- hexagonal La2O3 (P-3m1), Zr(La) defect, charge 0, spin 1/2, about Cs symmetry, nucleus: La with 7 O at 2.34 to 2.77 Å, 6.4 Å from the atom with the most spin, mean of 2 alike: DD-PBE0 on HSE06 geometries (remark: hardly checked against measurements for such a metal; this charge is never the stable one; the isotropic part lacks core polarization) isotropic ¹³⁹La hyperfine coupling a 12.4 MHz, axial ¹³⁹La hyperfine coupling b (A∥ = a + 2b) -0.23 MHz